First-principles data

| Formula | Space group | Case | Method | Result |
|---|---|---|---|---|
| palladium monosilicide (PdSi) | P2$_{1}$3, #198 | (001) face, 9.7 Å film | GGA-PBEsol | average nearest-neighbor distance ⟨d$_{NN}$⟩ 2.469 Å; extent of the slab's atomic coordinates along the surface normal 8.021 Å; shortest interatomic distance 2.391 Å |
| CdMgSe$_{2}$ | Pmn2$_{1}$, #31 | (010) face, 8.5 Å film | GGA-PBEsol | average nearest-neighbor distance ⟨d$_{NN}$⟩ 2.564 Å; extent of the slab's atomic coordinates along the surface normal 6.709 Å; shortest interatomic distance 2.545 Å |
| indium nitride (InN) | - | (110) film, about 8 Å thick, with Al for the outermost In | GGA-PBEsol | average nearest-neighbor distance ⟨d$_{NN}$⟩ 2.111 Å; vertical height h between the lowest and highest atoms 6.314 Å; separation between a replacement atom and the closest atom in the rest of the thin film 1.967 Å |
| CsCNS | Pnma, #62 | (100) face, 4.0 Å film | r²SCAN | average nearest-neighbor distance ⟨d$_{NN}$⟩ 1.769 Å; extent of the slab's atomic coordinates along the surface normal 3.848 Å; shortest interatomic distance 1.185 Å |
| TiHfSe$_{4}$ | C2/m, #12 | sheet, 1 layer | PBE+D3(BJ) | average nearest-neighbor distance ⟨d$_{NN}$⟩ 2.589 Å; vertical height h between the lowest and highest atoms 3.192 Å; a-axis lattice constant 3.614 Å; lattice parameter b 6.257 Å |
| wurtzite gallium arsenide | - | (11$\bar{2}$0) face, 6.0 Å film | GGA-PBEsol | average nearest-neighbor distance ⟨d$_{NN}$⟩ 2.447 Å; extent of the slab's atomic coordinates along the surface normal 4.456 Å; shortest interatomic distance 2.426 Å |
| CdNa$_{2}$Si | F$\bar{4}$3m, #216 | (110) face, 7.4 Å film | GGA-PBE | average nearest-neighbor distance ⟨d$_{NN}$⟩ 2.926 Å; extent of the slab's atomic coordinates along the surface normal 7.844 Å; shortest interatomic distance 2.823 Å |
| NiAs-type palladium antimonide | - | (11$\bar{2}$0) face, 8.1 Å film | LDA | average nearest-neighbor distance ⟨d$_{NN}$⟩ 2.640 Å; extent of the slab's atomic coordinates along the surface normal 6.143 Å; shortest interatomic distance 2.595 Å |